Calculated properties

a-Al2O3/a-In3GaZn2O8 stack, Zn atom (bonded to 2 O at 1.93 to 1.96 Å, 1 Zn at 2.57 Å and 1 Al at 2.64 Å; 1.7 Å from the defect's centre; 0.7 Å into the amorphous In3GaZn2O8 from the interface) at an O vacancy (charge 0; 0.4 Å into the amorphous Al2O3 from the interface) in a stack by HSE (remark: one small model of the interface) → IAO atomic charge of zinc in the electronic ground state 1.32 e
OH⁻-mediated Si–N bond breaking in the SiF3-NHSiH3 cluster model of silicon nitride in water, 2 further explicit waters, etchant at 1 mol/L, associative path by PBE0-D3(BJ)/SMD//B3LYP-D4 (remark: this method missed its lab check; in ωB97M-V/SMD it lies below a neighboring minimum, so is no barrier from that side) → Gibbs free energy of TS3 (Si-N bond cleavage and H transfer) relative to the separated reactants at 25 °C -29.6 kJ/mol